| formula | symmetry | system | functional | ¹⁷O quadrupolar coupling constant CQ [MHz] | spin density integrated over the atom's Voronoi cell [electrons] |
|---|---|---|---|---|---|
| rutile SnO2 | P42/mnm | Bi on Sn's site, charge 0, spin 1/2, about D2h symmetry, nucleus: O with 2 Sn at 2.05 Å and 1 Bi at 2.18 Å, 2.18 Å from the atom with the most spin, mean of 4 alike | r2SCAN on HSE06 geometries | 6.52 | 0.107 |